{"formula": "Ca₃Fe₇MnO₂₄Sr₅", "sg": "#8", "xc": "r2SCAN+U", "magnetic polarization J [T]": 0.81, "P(E_F) [%]": 100}
{"formula": "FeGeRh₄Zn₂", "sg": "#123", "xc": "r²SCAN", "magnetic polarization J [T]": 0.50, "P(E_F) [%]": -11}
{"formula": "AuNi₈Sc₃", "sg": "#160", "xc": "r²SCAN", "magnetic polarization J [T]": 0.054, "P(E_F) [%]": -15}
{"formula": "PaS₈Tl₃U₃", "sg": "#166", "xc": "r2SCAN+rVV10", "magnetic polarization J [T]": 0.27}
{"formula": "Fr₄Se₄U", "sg": "#121", "xc": "r2SCAN+rVV10", "magnetic polarization J [T]": 0.057}
{"formula": "Ag₂F₈IrK", "sg": "#10", "xc": "r²SCAN", "magnetic polarization J [T]": 0.13, "P(E_F) [%]": -100}
{"formula": "N₄Sc₂Zr₃", "sg": "#164", "xc": "r²SCAN", "magnetic polarization J [T]": 0.041, "P(E_F) [%]": 30}
{"formula": "Fe₅Ga₇Sc", "sg": "#44", "xc": "r²SCAN", "magnetic polarization J [T]": 0.71, "P(E_F) [%]": -20}
{"formula": "FeP₂Sc₆", "sg": "#26", "xc": "r²SCAN", "magnetic polarization J [T]": 0.16, "P(E_F) [%]": 35}
{"formula": "Ti2CoAg", "sg": "P4/mmm", "xc": "r²SCAN", "magnetic polarization J [T]": 0.39, "P(E_F) [%]": 40}
{"formula": "Pd₁₂Pt₃Ru", "sg": "#123", "xc": "r²SCAN", "magnetic polarization J [T]": 0.37, "P(E_F) [%]": -31}
{"formula": "C₉H₁₈Cu₂N₇", "sg": "#2", "xc": "r2SCAN+rVV10", "magnetic polarization J [T]": 0.036}
{"formula": "Bi₃Ti₂Zr₃", "sg": "#193", "xc": "r²SCAN", "magnetic polarization J [T]": 0.091, "P(E_F) [%]": 35}
{"formula": "Ag₃Cl₈Co₂", "sg": "#12", "xc": "r2SCAN+U", "magnetic polarization J [T]": 0.19, "P(E_F) [%]": 67}
{"formula": "AgPd₅Pt₄", "sg": "#123", "xc": "r²SCAN", "magnetic polarization J [T]": 0.18, "P(E_F) [%]": -19}
{"formula": "CrFKO₄P", "sg": "#33", "xc": "r2SCAN+U", "magnetic polarization J [T]": 0.33}
{"formula": "IrLi₂Na₃O₆", "sg": "#12", "xc": "r²SCAN", "magnetic polarization J [T]": 0.19, "P(E_F) [%]": 100}
{"formula": "Ti2AgC", "sg": "R-3m", "xc": "r²SCAN", "magnetic polarization J [T]": 0.12, "P(E_F) [%]": -25}
{"formula": "Cl₆CsCuPu", "sg": "#5", "xc": "r2SCAN+U+rVV10", "magnetic polarization J [T]": 0.17}
{"formula": "AlMnNiPd", "sg": "#119", "xc": "r²SCAN", "magnetic polarization J [T]": 1.02, "P(E_F) [%]": -10}
{"formula": "FeNi₆Pt₅", "sg": "#71", "xc": "r²SCAN", "magnetic polarization J [T]": 0.76, "P(E_F) [%]": -64}
{"formula": "Pu2O3", "sg": "Ia-3", "xc": "r2SCAN+U", "magnetic polarization J [T]": 1.38}
{"formula": "Cl₁₆Mn₃Pb₅", "sg": "#8", "xc": "r2SCAN+U+rVV10", "magnetic polarization J [T]": 0.083}
{"formula": "Br₆SrTlU", "sg": "#163", "xc": "r2SCAN+U", "magnetic polarization J [T]": 0.096}
{"formula": "Ga₂La₃Sc", "sg": "#72", "xc": "r²SCAN", "magnetic polarization J [T]": 0.14, "P(E_F) [%]": 70}
{"formula": "Y5In3Al", "sg": "P63/mcm", "xc": "r²SCAN", "magnetic polarization J [T]": 0.039, "P(E_F) [%]": 22}
{"formula": "InLa₅Sn₂", "sg": "#140", "xc": "r²SCAN", "magnetic polarization J [T]": 0.081, "P(E_F) [%]": 49}
{"formula": "Br₆CrLiNa₂", "sg": "#146", "xc": "r2SCAN+U+rVV10", "magnetic polarization J [T]": 0.13}
{"formula": "BrClPaSe₂", "sg": "#2", "xc": "r2SCAN+rVV10", "magnetic polarization J [T]": 0.077}
{"formula": "Fe₈Ir", "sg": "#139", "xc": "r²SCAN", "magnetic polarization J [T]": 2.39, "P(E_F) [%]": -53}
{"formula": "Br₈CaNa₂Pu", "sg": "#10", "xc": "r2SCAN+rVV10", "magnetic polarization J [T]": 0.12}
{"formula": "YbIrSb", "sg": "Pnma", "xc": "r²SCAN", "magnetic polarization J [T]": 0.052, "P(E_F) [%]": -64}